crystal	theory	remark	enthalpy of dissociation at 298 K [kJ/mol]	Gibbs energy change on reaction at 298 K and 1 bar [kJ/mol]	Gibbs energy change on reaction at 500 K and 1 bar [kJ/mol]	Gibbs energy change on reaction at 700 K and 1 bar [kJ/mol]
the gas-phase reaction [RhCl(CO)2]2 → 2 RhCl(CO)2	ωB97M-V//PBE0-D3(BJ)	not checked against measurements	255.8	195	153	110